Simulation summary

clean (0001) surface of ruthenium, bis(ethylcyclopentadienyl)ruthenium adsorbed on a full inhibitor layer of ethanol (bound by EtOH → C2H5O* + ½ H2; 5.7 per nm²), less one molecule per cell,, 1.57 nm² surface unit cell by optB88-vdW//r2SCAN+rVV10 (remark: not checked against measurements) → molecular adsorption energy, E(surface + molecule) − E(surface) − E(molecule) -0.88 eV
(100) silicon with a 2×1 dimer reconstruction and every dimer atom singly H-terminated, etch step (*Si)2(*SiH)SiH + F2(g) → (*Si)(*SiH)SiHF + *SiF (F2 breaking the Si-Si back bond; biaxially strained by +2%), 1.23 nm² supercell by r2SCAN+rVV10 (remark: not checked against measurements) → energy change on forming the product from the separated reactants -7.07 eV
bond breaking in a free TiO molecule to give neutral Ti and O atoms by CCSD(T)//ωB97X-D3(BJ) (remark: not checked against measurements; some of this molecule's thresholds have a large triples correction; a ground state's spin is unsure) → bond dissociation energy at 0 K 6.82 eV
Cl⁻ production by DEA to gas-phase ZrCl3Br with ZrCl2Br as the neutral fragment by ωB97M-V//ωB97X-D3(BJ) (remark: not checked against measurements) → thermodynamic threshold energy at 0 K 1.26 eV